Computed values

tetragonal Zr2HfNbSi4Bi4 (I4mm, no. 107) / PET-OMAD-S (machine-learned potential) / GH: 67.46 GPa / E_VRH: 167.0 GPa / frequency of the highest optical mode at Γ in the computed cell: 319.7 cm-1 / E_mix (ref. ZrNbSi2Bi2 and ZrHfSi2Bi2, both P4mm): 4.435 meV atom⁻¹ / Voigt-Reuss-Hill Poisson ratio ν_VRH: 0.238 / polycrystalline longitudinal sound velocity: 4.544 km s⁻¹
orthorhombic Ga2AgPd6 (Fmmm, no. 69) / MACE-MPA-0 (machine-learned potential) / GH: 38.82 GPa / E_VRH: 106.4 GPa / frequency of the highest optical mode at Γ in the computed cell: 190.5 cm-1 / Voigt-Reuss-Hill Poisson ratio ν_VRH: 0.370 / polycrystalline longitudinal sound velocity: 4.221 km s⁻¹ / transverse wave speed cT in a polycrystalline solid: 1.915 km s⁻¹
rhombohedral LuLiS2 (R-3m, no. 166) / HISS / GH: 34.77 GPa / E_VRH: 86.24 GPa / C11: 133.1 GPa / C12: 33.62 GPa / C13: 22.70 GPa / C33: 86.80 GPa
triclinic ordered In0.5Al0.5Se (P-1, no. 2) / PET-OMat-S (machine-learned potential) / GH: 7.52 GPa / E_VRH: 18.37 GPa / Voigt-Reuss-Hill Poisson ratio ν_VRH: 0.222 / polycrystalline longitudinal sound velocity: 2.231 km s⁻¹ / transverse wave speed cT in a polycrystalline solid: 1.333 km s⁻¹ / Debye temperature from elastic constants: 142.3 K
orthorhombic SnPbCd2Rb4 (Amm2, no. 38) / GGA-PBEsol / GH: 6.89 GPa / E_VRH: 17.62 GPa / frequency of the highest optical mode at Γ in the computed cell: 176.6 cm-1 / Voigt-Reuss-Hill Poisson ratio ν_VRH: 0.279 / polycrystalline longitudinal sound velocity: 2.217 km s⁻¹ / transverse wave speed cT in a polycrystalline solid: 1.228 km s⁻¹
monoclinic Au5V (P2/m, no. 10) / MACE-MPA-0 (machine-learned potential) / GH: 27.79 GPa / E_VRH: 77.76 GPa / Voigt-Reuss-Hill Poisson ratio ν_VRH: 0.399 / polycrystalline longitudinal sound velocity: 3.188 km s⁻¹ / transverse wave speed cT in a polycrystalline solid: 1.308 km s⁻¹ / Debye temperature from elastic constants: 169.3 K
monoclinic GaZnMgY3 (Cm, no. 8) / SevenNet-l3i5 (machine-learned potential) / GH: 18.99 GPa / E_VRH: 51.32 GPa / E_mix (ref. Y3Zn2Ga and Y3Mg2Ga, both P-3m1): -4.890 meV atom⁻¹ / Voigt-Reuss-Hill Poisson ratio ν_VRH: 0.351 / polycrystalline longitudinal sound velocity: 4.112 km s⁻¹ / transverse wave speed cT in a polycrystalline solid: 1.969 km s⁻¹
TaMoSi (Pnma) / SevenNet-l3i5 (machine-learned potential) / GH: 71.31 GPa / E_VRH: 192.1 GPa / Voigt-Reuss-Hill Poisson ratio ν_VRH: 0.347 / polycrystalline longitudinal sound velocity: 5.314 km s⁻¹ / transverse wave speed cT in a polycrystalline solid: 2.571 km s⁻¹ / Debye temperature from elastic constants: 343.9 K
monoclinic Al2Ga4As3P3 (C2, no. 5) / PET-OMAD-S (machine-learned potential) / GH: 40.07 GPa / E_VRH: 101.5 GPa / frequency of the highest optical mode at Γ in the computed cell: 420.8 cm-1 / E_mix (ref. Ga2AlP3 and Ga2AlAs3, both I-4m2): 2.460 meV atom⁻¹ / Voigt-Reuss-Hill Poisson ratio ν_VRH: 0.267 / estimated Vickers hardness (empirical correlation): 6.051 GPa
monoclinic SnGe5Se3Te3 (Cm, no. 8) / GGA-PBEsol / GH: 29.91 GPa / E_VRH: 73.27 GPa / Voigt-Reuss-Hill Poisson ratio ν_VRH: 0.225
orthorhombic ZnBeTe2 (Pmc2_1, no. 26) / PET-MAD-S 1.6 (machine-learned potential) / GH: 30.45 GPa / E_VRH: 76.02 GPa / Voigt-Reuss-Hill Poisson ratio ν_VRH: 0.248 / polycrystalline longitudinal sound velocity: 4.122 km s⁻¹ / transverse wave speed cT in a polycrystalline solid: 2.385 km s⁻¹ / Debye temperature from elastic constants: 267.6 K
diamond (carbon) / PET-OMAD-S (machine-learned potential) / GH: 471.1 GPa / E_VRH: 1031 GPa / C11: 960.4 GPa / C12: 155.8 GPa / C44: 523.4 GPa / Voigt-Reuss-Hill Poisson ratio ν_VRH: 0.095 [experiment: shear modulus = 536 GPa (diamond, Voigt average of single-crystal constants), Young's modulus = 1200 GPa (diamond, 298 K), C11 = 1076 GPa (diamond, single crystal, 293 K, ultrasonic), C12 = 124 GPa (cubic, single crystal), C44 = 577.4 GPa (cubic, 298 K), Poisson's ratio = 0.069 (diamond, CVD diamond)]